Calculated properties

DFT-LDA run on bilayer of GaSe-type GaInS2 (S-Ga-In-S from the bottom) on PtSe2 midway between AbC AbbA and AbC BccB stacking, registry given bottom first, anions in caps, strained to a shared lattice constant a (remark: not checked against measurements) finished: energy relative to AbC AbbA stacking = 32.00 meV per unit cell, interlayer separation measured between the facing planes of atoms = 3.040 Å, electrostatic potential step Δφ across the slab (vacuum above minus below) = -276.0 mV
RPBE//r2SCAN+rVV10 run on clean Si(001)-2×1 with −3.0% in-plane biaxial strain, neutral Ga atom on Si's site, lateral cell area of 2.22 nm² (remark: r2SCAN+rVV10 missed its lab check; may include the trapping of the dopant's carrier) finished: ΔE(9→6), negative when favorable = -0.03 eV
r2SCAN+rVV10 run on vitreous La2Si2O7, reaction Si-O + CH3OH → Si-OCH3 + H-O of one molecule with one Si-O bond, at one 1.63 Å bond picked for a low transition state and for a low product, with the attacked Si bonded to 4 O, and the leaving O to 1 Si and 2 La at angles of 100° and 130° to the bond, at the transition state (remark: a learned potential made the glass; other bonds change too; the highest of 2 saddles) finished: atoms-in-molecules (AIM) charge on the Si undergoing attack = 3.21 e, leaving O Bader charge = -1.50 e, Bader charge q of the O from the incoming molecule = -1.26 e, q_Bader(transferred H) = 0.64 e
LAK on r2SCAN geometries run on gallium zinc oxide (amorphous, 1 Ga per 5 Zn), Zn atom (neighbours O at 1.82, 1.87 and 2.02 Å; nearest metal Ga at 2.86 Å; 2.08 Å from the defect) at an O vacancy with one H 2.4 Å away (charge 0; as H on metal; the missing O was bonded to 1 Ga and 3 Zn; the metals nearest to the vacant site are Ga at 1.7 Å, Zn at 2.1 Å, Zn at 2.1 Å, Zn at 2.5 Å and Ga at 3.2 Å) (remark: a learned potential made the glass; this form is never the stable one in HSE06) finished: s-projected atomic spin population (PAW sphere) = -0.004 electrons, spin-up minus spin-down p occupancy of the atom's PAW sphere = 0.008 electrons, d-orbital spin population in the atom's PAW sphere = 0.015 electrons
r2SCAN ΔSCF on r2SCAN+rVV10 geometries run on amorphous SiO2 terminated with 2.1 OSiMe3 and 2.1 OH per nm², O atom (bonded to C and Si of the surface) of reacted atomic O (turned into CH3O (with CH3 from the slab, on Si)), coverage = 0.69/nm2 (remark: not checked against measurements; one small patch, and a learned potential made the glass; the surface is metastable, as it has a lower form; other products may be lower) finished: E_B(O 1s) − E_B(O 1s of O bonded to 2 H in gas-phase H2O) = -2.93 eV, initial-state component of the O 1s binding energy shift with respect to O coordinated by 2 H atoms in gaseous H2O = -0.50 eV, final-state effect on the O 1s core-electron binding energy shift from O bonded to 2 H in gaseous H2O = -2.43 eV
LAK on r2SCAN geometries run on a-In–Ga–Zn–O with cation ratio In:Ga:Zn = 3:2:1, O atom (bonded to 2 In and 2 Ga; to 2 In and 1 Ga without the defect; 3.13 Å from the defect) at an O vacancy holding one H (charge -1; as H on metal; the missing O was bonded to 2 In, 1 Ga and 1 Zn; nearest metals Zn at 1.8 Å, Ga at 2.0 Å, In at 2.2 Å, In at 2.6 Å and In at 3.3 Å) (remark: such values missed their lab check; a learned potential made the glass; it may ionize in a larger cell; metals trap two of the electrons, and in HSE06 such forms are almost never as stable as charge +1; includes a lasting rearrangement of the glass) finished: ¹⁷O NMR quadrupolar coupling parameter C_Q = 1.50 MHz
r2SCAN on HSE06 geometries run on corundum (alumina), Be_Al center, charge +1, spin 1, about C1 symmetry, nucleus: O with 3 Al at 1.81 to 1.86 Å, 2.63 Å from the atom with the most spin finished: ¹⁷O quadrupole coupling constant = 2.95 MHz, atomic spin population (Voronoi partitioning) = 0.089 electrons
RPBE//r2SCAN+rVV10 run on initially clean GaN(10-10) after adsorption of 4.1 Cl atoms per nm², reaction HCl(g) → Cl(surface) + 1/2 H2(g), A = 0.99 nm² per surface cell (remark: not checked against measurements) finished: mean reaction energy between zero coverage and this coverage = -0.19 eV
BEEF-vdW on rev-vdW-DF2 geometries run on Ni(111) (clean surface), ordered monolayer of the carboxylic acid C9H18O2 (R-COOH → RCOO* + ½ H2, R = octyl), molecular coverage 5.5 nm⁻², 2 per periodic cell (remark: not checked against measurements) finished: SAM formation energy per molecule vs the unfunctionalized surface and gas-phase precursor (negative if exothermic) = -0.92 eV, work function of the unfunctionalized surface = 5.28 eV
vdW-DF2 run on AsH3(ads) on clean Pd(111), coverage 0.95 per nm², reacted: split into As (on Pd) and 3 × H (on Pd), 3 As-H bonds opened (remark: the same calculation in r2SCAN+rVV10 missed its lab check; other products may be lower) finished: E_ads for reactive adsorption from the gas phase (negative if exothermic) = -2.74 eV
r2SCAN + T-matrix and Boltzmann transport run on ZnInGaO4 [R3m], Ag on In's site, ordered model, neutral, 2 unpaired electrons, averaged over directions (remark: this method missed its lab check; leaves out scattering by the defect's spin or reorientation; the change in the bonds probably reaches beyond the atoms calculated; the real, disordered material conducts heat much less well) finished: phononic thermal conductivity at 300 K with 1 × 10¹⁷ defects per cubic centimeter = 24.0 W/(m K), lattice thermal conductivity (LTC) with 1 × 10^18 defects/cm^3 at T = 300 K = 24.0 W/(m K), lattice thermal conductivity at 300 K for a defect concentration of 1 × 10¹⁹ cm⁻³ = 23.8 W/(m K), phonon thermal conductivity at 300 K and a defect density of 1 × 10²⁰ cm⁻³ = 22.8 W/(m K), phonon thermal conductivity at 300 K and a defect density of 1 × 10²¹ cm⁻³ = 17.9 W/(m K)
r2SCAN meta-GGA run on C diffusion along the coincidence interface of Mo(110) with bcc Ta(110), near-coincidence match 9:8, rotated through 19.5°, Ta layer strained in plane by 1.1% and 1.1% (remark: this method missed its lab check; an idealized interface; an atom of the conductor has entered the other material) finished: energy of substitutional C relative to the lowest-energy C configuration there = 1.05 eV
r2SCAN+rVV10 run on ZnEt2 adsorbed on fluorinated MgO(111), with 13.1 bridging F per nm², undissociated, 1.09 molecules/nm² finished: shortest adsorbate-surface H(ads)···Mg(surf) contact (non-bonded) = 3.22 Å
ωB97M-V/SMD//B3LYP-D4 run on F⁻ attack on a Ti(OH)3-OTi(OH)3 cluster representing TiO2 with Ti–O bond rupture in aqueous medium, pathway other than the lowest located, new ligand first coordinates at the metal center, 6 additional waters treated explicitly, 1 molar etchant (remark: this method missed its lab check; the metal has fewer neighbors than in many solids, so may react far more easily than its film; the metal may hold too few waters; ωB97M-V's barriers on metals are below measured ones; forms with a further bridge, which can be much lower, were left out) finished: Gibbs free energy barrier at 25 °C (largest rise from the reactants or any preceding minimum) = 41.4 kJ/mol
B2GP-PLYP-D3(BJ)//ωB97X-D3(BJ) run on gaseous La(NH2)(NEtMe)2, name: amidobis(ethylmethylamido)lanthanum (remark: not checked against measurements) finished: vertical ionization energy = 7.15 eV, AIE = 6.48 eV, vertical electron affinity = 0.18 eV, adiabatic electron affinity (AEA) = 0.31 eV, VDE of the anion = 0.45 eV
r2SCAN-D4//rev-vdW-DF2 run on solid Al2(C5H10N)2(Me)4 (C5H10N has SMILES [NH-]C1CCCC1), crystalline molecular solid of P41212 symmetry, 4 formula units per primitive unit cell (remark: the same calculation in rev-vdW-DF2 missed its lab check on differences between like compounds; melting and decomposition are ignored; this method overstates metal-organics' vapor pressures, on average over tenfold) finished: log10(p_vap/Pa) at 25 °C = -1.1, log10(p_vap/Pa) at 100 °C = 2.7, log10(p_vap/Pa) at 150 °C = 4.5, log10(p_vap/Pa) at 200 °C = 5.8, temperature at which the vapour pressure of the solid reaches 1 Torr = 360 K
PBE0-D3(BJ) on r2SCAN+rVV10 geometries run on vitreous Y2Si2O7, reaction Y-O + NH3 → Y-NH2 + H-O of one molecule with one Y-O bond, at one representative 2.3 Å Y–O bond, attacked Y coordinated by 7 O, leaving O by 4 Y at 98°, 105° and 125° to that bond (remark: not checked against measurements; a learned potential made the glass; other bonds change too; the search is unsure in glasses with a metal) finished: insertion energy of the intact molecule from the gas phase to a site beside the bond in the empty glass = -0.31 eV
ωB97X-D3(BJ) run on gaseous MoO2((CH3)3CNH)I finished: dipole moment = 4.96 D
RPBE run on diffusion of the interstitial F along the (101) twin boundary in C54 TiSi2, with a the shortest axis and c the longest (remark: not checked against measurements; some host atoms leave their sites in the lowest form) finished: lowest activation energy for migration along the boundary minus that in the bulk = 0.43 eV, migration barrier in the easiest direction minus the bulk's, plus the segregation energy = 0.14 eV
r2SCAN meta-GGA run on N on Si's site with added H near the interface of nitrided SiO2 on 4H-SiC(11-20), 2.3 Å into the 4H-SiC from interface 1 (remark: one site in one model; includes a wider rearrangement of the stack; the passivant doesn't stay bonded at the defect; its depth differs with its charge; not checked against measurements) finished: hydrogen binding energy (positive when bound, relative to the free atom) for a charge-conserving reaction at q = +1 = 2.09 eV, binding energy of H relative to the gas-phase atom (Fermi energy at the valence-band maximum of 4H-SiC, positive if favourable) = 3.00 eV
r2SCAN+rVV10//rev-vdW-DF2 run on scission of surface-bound Pt(CH2CHCH2)2 into surface-bound Pt(CH2CHCH2) and CH2CHCH2 on Pt(111) (remark: the same calculation in rev-vdW-DF2 missed its lab check) finished: forward barrier E_a,fwd, referenced to the adsorbed reactant = 0.54 eV, E_TS − E(gas-phase reactant) = -3.30 eV
HSE06 on r2SCAN geometries run on V-substituted Ge (Fd-3m, dopant site fraction 3.12%, dopant density 1.4×10²¹ cm⁻³), periodic charge-neutral doping, pristine r2SCAN lattice constants, SOC not included, using the L-valley conduction band edge (remark: not checked against measurements) finished: band velocity at E_F normalised to the undoped value after correction for band folding by the dopant array = 0.79, Bloch character of the unfolded band at the Fermi energy = 72 %, vanadium admixture in the band at the Fermi energy = 11 %, fraction of the band on the replaced host atom prior to doping, at the Fermi surface = 3.1 %
collision-limit rate theory on PW6B95-D3(BJ)//ωB97X-D3(BJ) run on the gas-phase protolysis ScBr2Cl + HCl → ScBrCl2 + HBr (remark: the same calculation in ωB97M-V missed its lab check on rates; no saddle was found, and the real rate may be far lower) finished: upper limit to log₁₀ k at 100 °C (high-pressure limit, k in cm³ molecule⁻¹ s⁻¹) = -9.8, upper limit to log₁₀ k at 200 °C (high-pressure limit, k in cm³ molecule⁻¹ s⁻¹) = -9.7, upper limit to log₁₀ k at 300 °C (high-pressure limit, k in cm³ molecule⁻¹ s⁻¹) = -9.7, upper limit to log₁₀ k at 400 °C (high-pressure limit, k in cm³ molecule⁻¹ s⁻¹) = -9.6
r2SCAN with half a core hole run on a-In–Ga–Zn–O with cation ratio In:Ga:Zn = 2:1:2, hydroxyl's O at interstitial H (charge +1) (remark: such values missed their lab check; a learned potential made the glass; some sites aren't minima in HSE06; some sites include a lasting rearrangement of the glass) finished: photon energy at which the O K-edge absorption cross-section rises to 0.25 Mb (mean of 28 sites, 1 eV broadening, calibrated on the experimental ZnO peak) = 533.53 eV, onset energy E_onset of the O K absorption edge at 0.25 Mb (smallest of 28 site values, 1 eV broadening, calibrated against the measured ZnO peak) = 532.49 eV, upper end of the range of oxygen K-edge onsets across 28 sites (defined at 0.25 Mb, 1 eV spectral broadening, energy axis calibrated with the measured ZnO peak) = 534.80 eV, O K-edge NEXAFS onset scatter (1σ, N = 28 sites) = 0.64 eV, onset energy E_onset of the O K absorption edge at 0.25 Mb (average of the 4 sites with a first coordination shell of 2 In, 1 eV broadening, calibrated against the measured ZnO peak) = 532.86 eV, O K-edge absorption onset averaged over the 3 sites bonded to 2 In and 1 Ga (0.25 Mb threshold, 1 eV broadening, calibrated to the measured ZnO peak) = 533.16 eV
r2SCAN+rVV10 run on bare TiN(100), surface Ti atom (bonded to 5 N, and to O of the adsorbate; level with the adsorbate-free surface's top heavy atom) beside the adsorbed product of the step CoCp(CO)2 → Co(C5H5)(CO)* + CO*, coverage 0.86 per nm² (remark: the product may have lower forms) finished: shortest Ti–N bond length = 2.09 Å, maximum Ti–N bond length = 2.13 Å, Ti–O bond length to the adsorbate = 2.19 Å
r2SCAN ΔSCF on r2SCAN+rVV10 geometries run on bare CoSi2(111), ending in a Si-Co-Si trilayer, O atom (bonded to Mo, and to Si of the surface) of intact adsorbed MoOCl4, coverage 0.91 per nm² (remark: not checked against measurements; partly dissociated, with a bond stretched by over 18%; at best metastable, as a reacted form is lower) finished: O 1s binding energy shift relative to O bonded to Mo in gas-phase MoOCl4 (work function of the adsorbate-free surface added) = -3.98 eV, O 1s BE shift, initial-state part (adsorbate-free surface WF added, reference: O bonded to Mo in gas-phase MoOCl4) = -1.80 eV, O 1s BE shift due to final-state effects, referenced to O bound to Mo in MoOCl4 vapor (WF of the adsorbate-free surface added to the BE) = -2.18 eV
transition-state theory with Eckart tunneling on PW6B95-D3(BJ)//ωB97X-D3(BJ) run on gas-phase proton-transfer reaction Hf(OH)2Cl2 + H2O → Hf(OH)3Cl + HCl (remark: the same calculation in ωB97M-V missed its lab check on rates) finished: log10 of the high-pressure-limit rate constant (cm³ molecule⁻¹ s⁻¹) at 100 °C = -17.0, log10 of the high-pressure-limit rate constant (cm³ molecule⁻¹ s⁻¹) at 200 °C = -16.2, log10 of the high-pressure-limit rate constant (cm³ molecule⁻¹ s⁻¹) at 300 °C = -15.6, log10 of the high-pressure-limit rate constant (cm³ molecule⁻¹ s⁻¹) at 400 °C = -15.2
one-shot HSE06 on r2SCAN+rVV10 orbitals and geometries run on free-standing slab model of the anatase (I41/amd) TiO2 (101) surface containing 6 cation layers, 2×1 in-plane supercell, bare slab, 2 Gd replacing Ti plus 1 O vacancy in a 39 Å² cell, dopants in the topmost cation layer (remark: not checked against measurements) finished: solution energy (taking up bixbyite Gd2O3 and giving off rutile TiO2) = 0.691 eV per Gd
r2SCAN on HSE06 geometries run on C [Fd-3m], B on C's site next to Sn on C's site, charge 0, spin 1/2, about C3v symmetry, nucleus: C with 4 C at 1.52 to 1.54 Å, 3.62 Å from the atom with the most spin, mean of 3 alike finished: atomic spin population (Voronoi partitioning) = 0.017 electrons
r2SCAN molecular dynamics run on uncovered Cu(110) substrate, recoil ejection of Cu from the surface, θ = 50° from the outward normal, φ random over open azimuths, highest atom Cu with 7 Cu-Cu surface bonds, E_R = 10.89 eV, 0.72 nm² cell, T = 0 K, one trajectory (remark: may be off, as the trajectory didn't conserve energy well) finished: restoring force on the copper atom at t = 134.02 fs = 0.56 eV/Å, restoring force on the copper atom at t = 173.85 fs = 0.28 eV/Å
RPBE//rev-vdW-DF2 run on AlH3(N(CH3)3) adsorbed on Mo(110) precovered with 3.6 N(CH3)2 per nm², lateral cell area: 1.12 nm² (remark: the same calculation in rev-vdW-DF2 missed its lab check on clean surfaces; the layer rearranges into a higher form than its reference, and a lower one may exist; it may split as it lands; an adsorbed state may be short-lived) finished: ΔΔE_ads vs. clean surface (positive = weaker binding) = 2.06 eV
r2SCAN-D4//ωB97X-D3(BJ) run on gaseous Co(CO)2(NO)(thf), name: dicarbonyl(nitrosyl)(tetrahydrofuran)cobalt (remark: not checked against measurements) finished: vertical ionization energy = 7.43 eV, AIE = 7.04 eV, EA (adiabatic, anion made up of loosely associated fragments) = 1.53 eV, VDE of the anionic complex of weakly interacting fragments = 2.66 eV